Simulation summary

| Formula | Space group | System | Theory | Remark | Result | measured |
|---|---|---|---|---|---|---|
| Hg2BrCl | I4mm | gap: HSE06, wavelength: 589, thickness: 500 | r²SCAN+rVV10 | - | calculated Kane energy at the minimum direct band gap 6.24 eV | - |
| NaYbAu2 | Cmcm | - | DFT-PBE | - | mean atomic volume 23.4 A^3/atom | - |
| MnNi6Ge4Si2 | P6/mmm, #191 | - | DFT-PBE | - | E_f -0.29 eV atom⁻¹ | - |
| α-PdBi2 | - | - | DFT-PBE | - | E_f -0.24 eV atom⁻¹ | - |
| Cs4Mn3F13 | P4/mmm | - | DFT-r2SCAN | - | mean atomic volume 17.6 A^3/atom | - |
| Ta2TeSe3 | P3m1, #156 | - | optB86b-vdW | - | E_f -0.68 eV atom⁻¹ | - |
| KTeF7 | Fmm2, #42 | - | DFT-r2SCAN | - | density 2.79 g/cm3; cohesion energy 3.37 eV atom⁻¹ | - |
| Sr2CoTaO6 | Fm-3m, #225 | - | DFT-r2SCAN | - | magnetization M 0.00 μB per atom | - |
| Zr5FePt3 | P63/mcm, #193 | - | DFT-r2SCAN | - | mean atomic volume 18.7 A^3/atom | - |
| Li3CaMnN3 | R-3 | - | DFT-r2SCAN | - | mean atomic volume 10.8 A^3/atom | - |
| HfTaInC | R3m, #160 | - | DFT-r2SCAN | - | magnetization M 0.00 μB per atom | - |
| HfSiO4 | I41/amd | - | DFT-r2SCAN | - | density 6.95 g/cm3; signed distance to the hull of all other phases (positive above) -40 meV/atom; cohesion energy 7.18 eV atom⁻¹ | density 6.97 g/cm³ (zircon type (hafnon), synthetic) |
| BaSmAuSe3 | Cmcm, #63 | - | DFT-PBE | 4f levels left out | calculated minimum direct energy gap 1.25 eV | - |
| IrVO4 | P-421m, #113 | - | r²SCAN+rVV10 | - | calculated energy band gap 0.00 eV | - |
| Li2B2O5 | Cmcm, #63 | - | DFT-PBE | - | magnetization M 0.00 μB per atom | - |
| ThMn2Ge2 | I4/mmm | - | DFT-r2SCAN | - | E_f -0.60 eV atom⁻¹ | - |